DFT results

Compound	Symmetry	Theory	Result
Ni<sub>3</sub>Pt<sub>4</sub>Sb	I4/mmm	r²SCAN with spin–orbit coupling	orbital moment per Pt atom (M ∥ c) 0.053 μ_B; orbital magnetic moment of platinum with spins along the a axis 0.051 μ_B
FeCoAl<sub>2</sub>	I4/mmm	r²SCAN with spin–orbit coupling	orbital moment per Fe atom (M ∥ c) 0.038 μ_B; orbital moment per Co atom (M ∥ c) 0.025 μ_B; orbital magnetic moment of iron with spins along the a axis 0.044 μ_B